Computed values

r2SCAN predicts that Na incorporated on the In sublattice in zinc-blende indium phosphide (F-43m) (defect charge of -2) has a Bader charge of P (mean over 4 atoms 2.6 Å from the defect's centre) of -0.92 e, a Bader charge of In (mean over 2 atoms 4.1 Å from the defect's centre) of 0.83 e and a Bader charge of In (mean over 9 atoms 4.2 Å from the defect's centre) of 0.83 e.
optB86b-vdW on r2SCAN geometries predicts that Be interstitial migration in trigonal divanadium nitride (V2N) (P-31m) (remark: not checked against measurements) has a migration barrier (within the (001) plane) of 1.67 eV, a migration barrier (in all three dimensions) of 2.08 eV and a solution energy at the highest saddle (against bulk Be) of 4.20 eV.
PBEsol on r2SCAN geometries predicts that La on Ru's site in RuSi (Pm-3m) (rich limits set by the pure elements or spontaneous vacancies, ignoring other compounds) (remark: not checked against measurements) has a solution energy (Ru-rich, La from bulk La) of 5.29 eV and a solution energy (Si-rich, La from bulk La) of 4.37 eV.
r2SCAN predicts that a defect pair of W incorporated on the Hf sublattice and Sc incorporated on the Hf sublattice in monoclinic hafnium oxide (charge +1, atom: O with 1 W at 1.86 Å, 1 Hf at 2.18 Å and 1 Sc at 2.30 Å, 1.9 Å from the defect) has a Bader charge of O (ground state) of -1.14 e and a change in the Bader charge of O (from the perfect crystal) of 0.15 e.